At the PBEsol level, In3 Ni2 Zr1 in P6/mmm, No. 191 shows a B_0 of 118 GPa.